Computed values

Task: estimate the r²SCAN result for AsNb4P3 in Pmm2, No. 25 (biaxial ε_∥ = -3%, (001) plane).
Answer: lattice constant a 3.259 Å, lattice constant b 3.276 Å, lattice constant c 11.89 Å, density 7.056 g/cm³, mean distance to the nearest neighbour 2.521 Å and shortest distance from P to its first shell of neighbours 2.512 Å

Q: What does r²SCAN give for OSc3Si in Pm-3m, No. 221?
A: The lattice constant a is 4.302 Å, the density is 3.732 g/cm³, the mean distance to the nearest neighbour is 2.329 Å and the mean distance from Si to its 12 nearest neighbours is 3.042 Å.